{"formula": "monoclinic HfO2", "sg": "P21/c", "case": "In on Hf's site next to N on O's site, charge +4, at a 3-fold site of O, C1 symmetry, local vibrational mode: the highest of 3, mainly a stretch of O-N", "xc": "PBEsol at r²SCAN's lattice", "remark": "its lab check passed, but had no case like this; the structure may be metastable in r2SCAN", "harmonic wavenumber [cm-1]": 1316}
{"formula": "Si", "case": "complex of a monovacancy and a substitutional carbon impurity (v_Si–C_Si), charge +1, C3v symmetry, local vibrational mode: the only one, 2-fold degenerate", "xc": "r2SCAN meta-GGA", "harmonic wavenumber [cm-1]": 719, "harmonic wavenumber (64-site cell, one k-point) [cm-1]": 711, "harmonic wavenumber (¹³C in place of ¹²C at the defect's C) [cm-1]": 696}
{"formula": "otherwise H-covered 4H-SiC(000-1) with bilayer steps", "case": "band of the antisymmetric deformation of SiH3 bonded to Si (2 modes per cell) at the reacting site after the step SiH4(g) → SiH3* + H* (at an atom of a step's edge and the lower terrace's nearest (bare Si and bare C); with very narrow terraces), 2.6 nm² supercell", "xc": "GGA-PBEsol", "remark": "the product may have lower forms", "harmonic wavenumber (intensity-weighted mean) [cm-1]": 891}
{"formula": "OH-terminated α-cristobalite SiO₂(101) with 4.9 single Si-OH groups per nm²", "case": "band of the Hf-O stretch of OH bonded to Hf (mixed with the bend of OH bonded to Hf; the 2nd highest in wavenumber of 3 such; one mode per cell) at the reacting site before the step Hf-O-H* + HfCl4 → Hf-O-HfCl3* + HCl (earlier: HfCl4 binds at O-H and loses Cl as HCl, then H2O replaces the grafted group's Cl with OH, releasing HCl (three times)), 1.6 nm² supercell", "xc": "rev-vdW-DF2", "remark": "such values missed their lab check in r2SCAN+rVV10; less sure, as it couples to atoms that were held", "harmonic wavenumber [cm-1]": 609}